Computed values

| Formula | Space group | System | Functional | Remark | Result |
|---|---|---|---|---|---|
| PtWS₃Te | P3m1, trigonal | Pt_W⁰ center, 24 atoms/cell | LDA | - | density of electronic states g(E) within roughly 0.4 eV on either side of the Fermi level 0.622 states/eV per atom |
| GaIn₂BaNaP₄ | P4̄2m, tetragonal | - | GGA-PBEsol | doubtful | density of electronic states g(E) within roughly 0.4 eV on either side of the Fermi level 0.108 states/eV per atom |
| Hg₃Li | P6₃/mmc, hexagonal | In_Li center, +1.2% (0001) epitaxial strain, dopant fraction 1/6 | optB88-vdW | - | density of electronic states g(E) within roughly 0.4 eV on either side of the Fermi level 0.284 states/eV per atom |
| PdPt₃Si₄ | Pm, monoclinic | Zn_Pt center (site 2 of 3), 1/12 substitution | GGA-PBEsol | - | density of electronic states g(E) within roughly 0.4 eV on either side of the Fermi level 0.273 states/eV per atom |
| WSnS₂Se₂ | P6̄m2, hexagonal | - | r²SCAN+rVV10 | - | density of electronic states g(E) within roughly 0.4 eV on either side of the Fermi level 0.353 states/eV per atom |
| Zr₂Hf₂CN₃ | R3̄m, rhombohedral | - | rev-vdW-DF2 | - | density of electronic states g(E) within roughly 0.4 eV on either side of the Fermi level 0.279 states/eV per atom |
| Sc₅YN₆ | P3̄m1, trigonal | V_N⁰ center (site 3 of 3), 36 atoms/cell | rev-vdW-DF2 | - | density of electronic states g(E) within roughly 0.4 eV on either side of the Fermi level 0.128 states/eV per atom |
| Hf₈N₅ | P4̄m2, tetragonal | C_N center (site 3 of 4), 1/10 substitution | rev-vdW-DF2 | - | density of electronic states g(E) within roughly 0.4 eV on either side of the Fermi level 0.436 states/eV per atom |
| La₅Sb₃ | P6₃/mcm, hexagonal | Ge_Sb center, 1/12 substitution | GGA-PBE | - | density of electronic states g(E) within roughly 0.4 eV on either side of the Fermi level 1.051 states/eV per atom |
| MoTiS₃Se | P3m1, trigonal | Bi_Ti center, 1/4 substitution | GFN1-xTB (tight binding) | doubtful: it relaxed to a cell whose proportions differ from the given one's by over 8% | density of electronic states g(E) within roughly 0.4 eV on either side of the Fermi level 0.487 states/eV per atom |
| GaMo₂C MAX phase | P6₃/mmc, hexagonal | V_Mo⁰ center, 32 atoms/cell | LDA | - | density of electronic states g(E) within roughly 0.4 eV on either side of the Fermi level 0.543 states/eV per atom |
| Ta₂Hf₃C₅ | Immm, orthorhombic | - | PBEsol+SOC | - | density of electronic states g(E) within roughly 0.4 eV on either side of the Fermi level 0.252 states/eV per atom |
| WAsI | Pm | Nb substituting for W (next to 1 As, 5 I and 2 W), 12.5% Nb | r²SCAN+D3(BJ) | doubtful: a reported test of magnetic order or of stability may not show what is said of it | density of electronic states g(E) within roughly 0.4 eV on either side of the Fermi level 0.384 states/eV per atom |
| AuFeCr2Te6 | R3 | - | r²SCAN | - | density of electronic states g(E) within roughly 0.4 eV on either side of the Fermi level 0.580 states/eV per atom; degree of spin polarisation around E_F -6.18 %; maximum local spin moment 3.233 μ_B |
| Al₆ThLu | P6̄m2, hexagonal | Heᵢ⁰ center, 24 atoms/cell | LDA | - | density of electronic states g(E) within roughly 0.4 eV on either side of the Fermi level 0.397 states/eV per atom |
| CaCu5-type Ni₅Y | - | - | rSCAN | - | density of electronic states g(E) within roughly 0.4 eV on either side of the Fermi level 0.874 states/eV per atom; degree of spin polarisation around E_F -49.27 %; maximum local spin moment 0.435 μ_B |